Computed values

compound & space group & system & functional & result \\
\hline
BIr & Cmcm & keeping the NiB lattice & HSE06 & electronic density of states near the Fermi level (within about 0.2 eV) 0.177 states/eV per atom; average Fermi velocity 7.749 10⁵ m/s \\
Bi$_{2}$NbTa & Pmm2 & - & rev-vdW-DF2 & cell volume per atom 23.6 Å³/atom \\
Cs$_{3}$P & P6/mmm & - & PBEsol & cell volume per atom 60.7 Å³/atom \\
Zn3SnO & Pm-3m & - & r²SCAN+SOC & computed band gap 0.00 eV \\
Al$_{3}$AsPSb & C222$_{1}$ & at 1.5 GPa & r²SCAN & computed minimum direct band gap 1.509 eV \\
AgY2 & P4/mmm & on the lattice of MgY2 & PBEsol & phonon-induced electrical resistivity parallel to the basal plane at room temperature 37.78 micro-ohm cm; phonon contribution to the c-axis resistivity at room temperature 127.8 micro-ohm cm; electron-phonon coupling strength λ 0.432; electronic mean free path at room temperature 3.332 nm \\
CsRbAgSb & Ama2 & - & TASK & hole effective mass m$_{h}$* harmonically averaged over directions 2.527 m0 \\
Th2NAsO & P3m1 & +0.5% biaxial strain in the (0001) plane & r²SCAN & energy relative to the unstrained structure 0.749 meV/atom; average in-plane stress (tensile positive) 1.182 GPa \\
Cs2TlVSe4 & I-42m & at 0.5 GPa & mBEEF & cell volume per atom 36.7 Å³/atom \\
PdSb$_{3}$Zr$_{2}$ & P-4m2 & ε$_{biax}$ = +3% in the (001) plane, all other strains zero & HSE06 & computed band gap 0.00 eV \\
Ag$_{2}$Au$_{3}$Cu & C2/m & -1.5% strain applied along the [010] axis & r²SCAN & electronic density of states near the Fermi level (within about 0.2 eV) 0.247 states/eV per atom; energy relative to the unstrained structure 0.124 meV/atom; uniaxial normal stress (compression negative) -0.163 GPa \\
Zn4TaNbN6 & Cm & - & PBEsol & bulk modulus B$_{0}$ 156 GPa \\